compound, space group, functional, remark, bulk elastic modulus [GPa]
Li6P2Te3Se5, P1, PET-OMat-S (machine-learned potential), -, 23
BaMg2Au, Cmcm, PET-OMAD-S (machine-learned potential), -, 32
HgZn2S3, P21, GGA-PBEsol, doubtful: it relaxed to a cell whose proportions differ from the given one's by over 8%, 71
Ba4Sr4SiGe3, P-43m, PET-MAD-S 1.6 (machine-learned potential), -, 28
Co5Pt6Cu, Cmmm, EAM (force field), -, 229
BaInSnH, P3m1, GGA-PBEsol, -, 38
HfNiGe2, P4/nmm, r²SCAN, -, 136
TiPd2Zn3, P4mm, GGA-PBEsol, -, 142